| crystal | case | theory | ground-state Bader charge of C [e] | atoms-in-molecules (AIM) charge on C with the core vacancy present and its charge counted [e] | Bader electrons gained by the adsorbate upon core-hole creation (overestimates the charge transfer) |
|---|---|---|---|---|---|
| α-cristobalite SiO2(101) with 4.9 single silanols per nm² | C atom (in a molecule with no bond to the surface; bonded to 2 H, O and C) of intact adsorbed BuOH, coverage 0.61 per nm² | r2SCAN on r2SCAN+rVV10 geometries | 0.52 | -0.56 | 0.07 |